Calculated properties

At the r2SCAN level, CoNiAs2 (space group Pmma) shows a magnetic moment of 0.00 μB per atom. According to r2SCAN, Cr7Se12 (space group C2/m, No. 12) has a mean atomic volume of 21.8 Å3/atom. According to r²SCAN+rVV10, Mg4Zn2As2Te3 (space group P63/mmc) has a G of 30 GPa and a Young's modulus (Y) of 77 GPa. At the r²SCAN+rVV10 level, the (110) facet of La2BiTaO7 (space group Cmcm, No. 63) (against: InP) (remark: about 0.9 eV more on a face of like energy; a learned potential puts a cut that couldn't be used 0.23 J/m² lower; the crystal distorts in a learned potential) shows a semilocal ionisation potential IP = E_vac − E_V of 3.89 eV and a semilocal EA of 1.00 eV. At the r2SCAN level, Mn2ThU7N16 (space group Amm2, No. 38) shows a mean atomic volume of 12.4 Å3/atom. According to learned potential, on a structure that it relaxed and DFT didn't, the (010) surface of TaAgAl (space group P2/m) has an O adsorption energy from a machine-learned potential (geometry optimized with that potential, not DFT) of -2.56 eV. At the r²SCAN+rVV10 level, CsY2AgSe4 (space group Cmcm, No. 63) shows a crystallographic density D_x of 5.41 g/cm³, a decomposition energy (negative if stable) of 39 meV/atom and an E_coh per atom of 4.64 eV atom⁻¹. At the r2SCAN level, Hf2ZrPbB5 (space group Cmmm, No. 65) shows a degree of elongation of the equilibrium particle shape of 1.11, a degree of flatness of the equilibrium particle shape of 4.69, a fraction of the Wulff shape covered by the predominant {hkl} family of 72 %, a Wulff-averaged surface energy of 0.99 J/m², an energy of formation of a 5 nm nanocrystal of -0.727 eV atom⁻¹ and a degree of sphericity of the equilibrium crystal habit of 0.62. According to optB86b-vdW, Ti2NbAu2 (space group I4/mmm, No. 139) has a computed VBM–CBM gap of 0.00 eV. According to r²SCAN+U+rVV10, without spin-orbit coupling, over all directions, LiCa2Mg12Ni4AlO20 (space group C2/m, No. 12) has an electron effective mass of 2.93 m0. At the r2SCAN level, CsSrRu4As4 (space group P4/mmm) shows a G of 33 GPa and a Young's modulus (Y) of 84 GPa. According to r2SCAN, the (0001) facet of Hf3In2N2 (space group R-3m, No. 166) has a surface energy γ of 0.47 J/m². At the r2SCAN level, K8Zn4Ge4O15(O2) (space group P21) shows a B_0 of 59 GPa. According to r²SCAN+rVV10, Mg9Te2Se5S2 (space group Pmn21, No. 31) has a crystallographic density D_x of 3.23 g/cm³, a decomposition energy (negative if stable) of 48 meV/atom and an E_coh per atom of 3.65 eV atom⁻¹. According to r²SCAN+rVV10, the (10-14) facet of HgCdSeS (space group R3m, No. 160) has a surface energy γ of 0.45 J/m². At the r²SCAN+rVV10 level, yttrium trifluoride (space group P-3c1, No. 165) shows a G of 61 GPa and a Young's modulus (Y) of 161 GPa.